Computed values

compound, case, functional, remark, quadrupole coupling C_Q of ¹⁷O [MHz]
a-InZnO (In:Zn = 1:1), "O atom (bonded to 3 In and 1 Zn; 3.91 Å from the defect) at an O vacancy (charge +2; the missing O was bonded to 1 In and 3 Zn; nearest metals Zn at 2.3 Å, Zn at 2.3 Å, Zn at 2.5 Å, In at 2.5 Å and Zn at 3.0 Å)", HSE06 on r²SCAN geometries, such values missed their lab check; a learned potential made the glass, 1.75
low-density non-crystalline InGaZnO4 (mass density 5.24 g/cm³), "O atom (bonded to 2 In and 1 Ga at 1.81 to 2.20 Å), quenched sample no. 5, free of defects", r²SCAN with semicore states, such values missed their lab check; a learned potential made the glass, 5.61
a-InGaO (In:Ga = 3:1), "O atom (bonded to 3 In at 2.07 to 2.14 Å), quenched sample no. 3, free of defects", r²SCAN with semicore states, such values missed their lab check; a learned potential made the glass, 4.19
amorphous indium gallium zinc oxide with an atomic ratio of In:Ga:Zn = 2:2:1, "O atom (bonded to 1 In, 1 Ga and 1 Zn; 1.85 Å from the defect) at interstitial H (charge +1; as a hydroxyl; nearest metals Zn at 2.5 Å, Zn at 2.7 Å, Ga at 2.8 Å, In at 2.8 Å and In at 2.9 Å)", HSE06 on r²SCAN geometries, such values missed their lab check; a learned potential made the glass, 3.78